Simulation summary

* HgCd3Se2Te2 (Amm2): HSE06 theoretical band gap 0.9 eV
* Mg2Y3Ag (P4/mmm, tetragonal): PET-OMat-S (machine-learned potential) shear modulus (Hill average) 23.49 GPa, Young's modulus (Hill average) 60.17 GPa, elastic constant C11 67.86 GPa, elastic constant C12 38.42 GPa, elastic constant C13 36.77 GPa, elastic constant C33 55.21 GPa
* Ca2CdIBr5 (Cm, monoclinic), -1.2% uniaxial strain along [010]: HSE06+D3(BJ) (remark: without LO-TO splitting) highest zone-center phonon 244 cm-1
* Ba5SrZrO8 (Immm, orthorhombic): PBEsol mean electronic relative permittivity 3.965, long-wavelength refractive index (mean over directions) 1.991
* CdS (P6_3mc, hexagonal): PBE0 theoretical band gap 2.8 eV [observed: CdS (phase not stated): band gap 2.4 eV (bulk crystal)]
* Ca3Fe2PbO9 (P-3m1, trigonal): r2SCAN+rVV10 density of states within about 0.4 eV of the Fermi level 0.103 states/eV per atom, spin polarisation near the Fermi level 28.00 %, largest spin moment on one atom 2.568 μB
* Au3BiSe4 (I-42m, tetragonal): SevenNet-0 (machine-learned potential) (remark: doubtful: it relaxed to a cell whose proportions differ from the given one's by over 8%) highest zone-centre vibration of the computed cell 145.6 cm⁻¹
* CaCuAs (P63/mmc): PBEsol (remark: without LO-TO splitting) highest zone-center phonon 244 cm-1
* Zr2TaRu6Al3 (Cmmm): HSE06 formation energy -0.9 eV/atom
* K2GeCl6 (I4/m, tetragonal), +4.5% shear strain between [100] and [001]: HISS+SOC theoretical band gap 4.0 eV
* Mg2S3O (P21): r2SCAN mean electronic relative permittivity 5.113, long-wavelength refractive index (mean over directions) 2.261
* ZnRh3 (I4/mmm): WC density of states within about 0.2 eV of the Fermi level 0.731 states/eV per atom, mean Fermi velocity 3.382 10⁵ m/s